Computed values

r2SCAN+rVV10//rev-vdW-DF2 gives SiClI2* → SiClI* + I* on the Sc/Si-terminated ScSi(010) surface (lattice constants c < a < b) (remark: the same calculation in rev-vdW-DF2 missed its lab check; further bonds break past the saddle) a reaction barrier measured from the adsorbed reactant of 0.05 eV. optB88-vdW//rev-vdW-DF2 predicts that HCl* → Cl* + H* on Al-terminated RuAl(100) with 5.6 Cl/nm² preadsorbed (periodic surface cell of 1.07 square nanometres) (remark: the same calculation in rev-vdW-DF2 missed its lab check on clean surfaces' barriers; an adsorbed state may be short-lived; the search may have missed a lower arrangement of the layer) has a reaction barrier measured from the adsorbed reactant of 0.41 eV. r2SCAN+rVV10//rev-vdW-DF2 gives dissociation of adsorbed CH2CCHCC into adsorbed CH2CCH and C2 on Al/Cu-terminated η2-CuAl(001) (axis setting b < c < a) (remark: the same calculation in rev-vdW-DF2 missed its lab check; the surface itself rearranges) a reaction barrier measured from the adsorbed reactant of 1.68 eV. RPBE//rev-vdW-DF2 gives the reaction CoH(PF3)4* → CoH(PF3)3* + PF3* on Si-terminated CoSi2(111) precovered with 8.1 H per nm² (1.49 nm² cell) (remark: the layer has a lower arrangement that the search missed; only an estimate, as no saddle converged; the reactant is unbound in this method, so this means little) a reaction barrier measured from the adsorbed reactant of 2.36 eV. rev-vdW-DF2 gives the reaction Ni(CH2CHCH2)* → Ni* + CH2CHCH2* on Ni/Si-terminated NiSi(010) (axes b < a < c) (remark: this method missed its lab check; only an estimate, as no saddle converged) a reaction barrier measured from the adsorbed reactant of 0.75 eV. rev-vdW-DF2 gives the reaction RhCl(CO)2* → RhCl(CO)* + CO* on Rh(211) precovered with 5.6 Cl per nm² (1.07 nm² cell) (remark: this method missed its lab check on clean surfaces' barriers; the layer rearranges into a higher form than its reference, and a lower one may exist) a reaction barrier measured from the adsorbed reactant of 0.39 eV and a ΔΔE_TS (covered − clean, each vs. gas phase) of 1.59 eV. rev-vdW-DF2 predicts that cyclo[C(CH3)(SiCl3)CHCHCHCH](ads) → cyclo[C(CH3)(SiCl2)CHCHCHCH](ads) + Cl(ads) on Si-terminated HfSi(210) (axis convention b < c < a) (remark: this method missed its lab check) has a reaction barrier measured from the adsorbed reactant of 0.78 eV and an E_TS − E(gas-phase reactant) of -0.44 eV. optB88-vdW//rev-vdW-DF2 gives decomposition of surface-bound CH into carbon and H adatoms on Ir(100) (remark: the same calculation in rev-vdW-DF2 missed its lab check) a reaction barrier measured from the adsorbed reactant of 1.09 eV. optB88-vdW//rev-vdW-DF2 gives splitting of chemisorbed CH3N(CH2)CH2CH2N(CH3)CH3 into adsorbed CH3N(CH)CH2CH2N(CH3)CH3 and a hydrogen adatom on Al-terminated Ni2Al3(10-11) (remark: the same calculation in rev-vdW-DF2 missed its lab check; the barrier may be too low, as DFT didn't follow the whole path) a reaction barrier measured from the adsorbed reactant of 1.21 eV. rev-vdW-DF2 predicts that the decomposition of surface-bound MoCl4 to surface-bound MoCl3 and Cl on Mo(321) with 12.6 coadsorbed NH per nm² (periodic surface cell of 1.11 square nanometres) (remark: this method missed its lab check on clean surfaces' barriers; it may split as it lands) has a reaction barrier measured from the adsorbed reactant of 0.93 eV. rev-vdW-DF2 predicts that the reaction Ru(Me-amd)2(CO)2* → Ru(CH3NC(CH3)NCH2)(Me-amd)(CO)2* + H* on Ru(10-15) precovered with 11.8 H per nm² (1.69 nm² cell, Me-amd: N,N'-dimethylacetamidinate) (remark: this method missed its lab check on clean surfaces' barriers; an adsorbed state may be short-lived) has a reaction barrier measured from the adsorbed reactant of 0.95 eV. r2SCAN+rVV10//rev-vdW-DF2 predicts that the reaction Al(N(CH3)2)(Cp)* → Al(Cp)* + N(CH3)2* on Al-terminated D023-ZrAl3(110) (remark: the same calculation in rev-vdW-DF2 missed its lab check) has a reaction barrier measured from the adsorbed reactant of 0.82 eV. r2SCAN+rVV10//rev-vdW-DF2 predicts that splitting of chemisorbed SiFI into adsorbed SiI and a fluorine adatom on Si-terminated Mo5Si3(110) (remark: the same calculation in rev-vdW-DF2 missed its lab check) has a reaction barrier measured from the adsorbed reactant of 0.92 eV. optB88-vdW//rev-vdW-DF2 predicts that the dissociation of adsorbed AlI3 into adsorbed AlI2 and I on CO-precovered Al/Ni-terminated NiAl(110) (8.5 CO/nm²) (periodic surface cell of 0.94 square nanometres) (remark: the same calculation in rev-vdW-DF2 missed its lab check on clean surfaces' barriers) has a reaction barrier measured from the adsorbed reactant of 0.68 eV. r2SCAN+rVV10//rev-vdW-DF2 predicts that the reaction C2* → 2 C* on Al/Cu-terminated θ-CuAl2(101) (remark: the same calculation in rev-vdW-DF2 missed its lab check; the surface itself rearranges) has a reaction barrier measured from the adsorbed reactant of 1.71 eV. optB88-vdW//rev-vdW-DF2 gives the splitting of surface-bound Si2Cl6 into adsorbed SiCl2SiCl3 and one chlorine adatom on the silicon-terminated (10-12) face of TaSi2 precovered with 6.5 bromine atoms per square nanometer (periodic surface cell of 1.53 square nanometres) (remark: the same calculation in rev-vdW-DF2 missed its lab check on clean surfaces' barriers; the barrier may be too high, as the path starts above the reactants' lowest state; the layer rearranges into a higher form than its reference, and a lower one may exist; DFT didn't follow the whole path) a reaction barrier measured from the adsorbed reactant of 2.26 eV, an E_TS − E(gas-phase reactant) of 1.62 eV and a ΔΔE_TS (covered − clean, each vs. gas phase) of 1.92 eV. rev-vdW-DF2 predicts that the reaction TiI4* → TiI3* + I* on Al-terminated γ-TiAl(110) precovered with 3.7 CH3CH(CH2)CH3 per nm² (periodic surface cell of 1.37 square nanometres) (remark: this method missed its lab check on clean surfaces' barriers; the surface itself rearranges; an adsorbed state may be short-lived; the layer rearranges into a higher form than its reference, and a lower one may exist; may include a further rebuilding of the surface; DFT didn't follow the whole path) has a reaction barrier measured from the adsorbed reactant of 1.39 eV. r2SCAN+rVV10//rev-vdW-DF2 gives Si3H8(ads) → SiH3SiH2(ads) + SiH3(ads) on Si-terminated TiSi2(111) (C54 phase) precovered with 4.4×10¹⁴ CH3CH(CH3)O per cm² (periodic surface cell of 1.36 square nanometres) (remark: the same calculation in rev-vdW-DF2 missed its lab check on clean surfaces' barriers; the surface itself rearranges; the layer rearranges into a lower form than its reference; an adsorbed state may be short-lived; it may split as it lands; the layer has a lower arrangement that the search missed; the saddle has no imaginary mode on a rigid slab; counts from the reactant's rearranged layer; the top may be too high, as its layer is in a higher form than the reactant's; the search may have missed a lower arrangement of the layer) a reaction barrier measured from the adsorbed reactant of 2.24 eV. optB88-vdW//rev-vdW-DF2 gives the reaction MoO2Br2* → MoO2Br* + Br* on Si-terminated Mo3Si(110) precovered with 7.4 Br per nm² (1.35 nm² cell) (remark: the same calculation in rev-vdW-DF2 missed its lab check on clean surfaces' barriers; only an estimate, as no saddle converged) a reaction barrier measured from the adsorbed reactant of 1.68 eV and an E_TS − E(gas-phase reactant) of 1.18 eV. rev-vdW-DF2 predicts that the reaction Co(iPr-amd)2* → Co(CH3CH(CH2)NC(CH3)NCH(CH3)CH3)(iPr-amd)* + H* on Co/Si-terminated CoSi(100) precovered with 14.1 Si per nm² (1.56 nm² cell, iPr-amd: N,N'-diisopropylacetamidinate) (remark: this method missed its lab check on clean surfaces' barriers; the surface itself rearranges; DFT didn't follow the whole path) has a reaction barrier measured from the adsorbed reactant of 2.10 eV and an E_TS − E(gas-phase reactant) of -0.16 eV. r2SCAN+rVV10//rev-vdW-DF2 predicts that dissociation of adsorbed CH3NC into CH2NC* and H* on Ni-terminated δ-Ni2Si(100) (lattice parameters b < a < c) bearing 15.3 Si atoms per nm² (periodic surface cell of 1.05 square nanometres) (remark: the same calculation in rev-vdW-DF2 missed its lab check on clean surfaces' barriers; the barrier may be too high, as the path starts above the reactants' lowest state; the surface itself rearranges) has a reaction barrier measured from the adsorbed reactant of 1.37 eV, a reverse E_a relative to isolated adsorbed products of 1.27 eV and a ΔΔE_TS (covered − clean, each vs. gas phase) of 0.76 eV. optB88-vdW//rev-vdW-DF2 predicts that the ring-opening step cyclo[CH(O)CHCHCHCH]* -> CHCHCHCHCHO* on the Pt(111) surface (remark: the same calculation in rev-vdW-DF2 missed its lab check) has a reaction barrier measured from the adsorbed reactant of 0.84 eV.